Compound	Space group	Functional	Result
Rh3Sc3Ge2As	P-62m	r2SCAN meta-GGA	electronic density of states at the Fermi level N(EF) 0.39 per eV per atom
Mn2NbP12	C2/c	r2SCAN meta-GGA	Nb 4d orbital occupancy per atom 4.2; mean energy of the filled niobium 4d states measured from the valence band edge -2.64 eV; Mn 3d orbital occupancy per atom 6.2; mean energy of the filled manganese 3d states measured from the valence band edge -1.68 eV; P 3p orbital occupancy per atom 3.4; mean energy of the filled phosphorus 3p states measured from the valence band edge -4.59 eV
La2Ir2Si2B	C2/m	r2SCAN meta-GGA	electronic density of states at the Fermi level N(EF) 0.35 per eV per atom
In5AuLa6	Immm	r2SCAN meta-GGA	La 5d contribution to N(EF) in states per eV per La atom 1.11; La 4f contribution to N(EF) in states per eV per La atom 0.082; Au 5d contribution to N(EF) in states per eV per Au atom 0.19; In 5s contribution to N(EF) in states per eV per In atom 0.036; In 5p contribution to N(EF) in states per eV per In atom 0.38
Ag5CuMg6	Cmmm	r2SCAN meta-GGA	absorption cross section per unit volume of a small sphere in water from 400 to 700 nm 11 μm²/μm³; absorption cross section per unit volume of a small sphere in water from 700 to 1350 nm 3.0 μm²/μm³
Hf3TaRu2	P4/mmm	r2SCAN meta-GGA	interband contribution to ε2 at 0.5 eV 51; interband contribution to ε2 at 0.75 eV 22; interband contribution to ε2 at 1 eV 26; interband contribution to ε2 at 1.25 eV 32; interband contribution to ε2 at 1.5 eV 29; interband contribution to ε2 at 2 eV 23
TaNiBiO6	P42nm	r2SCAN+U shifted to the HSE06 gap	n(0) 2.31; ε∞ 5.33; RI at 589 nm 2.46; birefringence Δn at long wavelengths 0.171; Δn(589 nm) 0.179; direct-transition absorption onset at α = 1 × 10⁴ cm⁻¹ 2.75 eV
BaC2O4·2H2O	P21/c	r2SCAN+rVV10	elastic stiffness constant C46 -4.7 GPa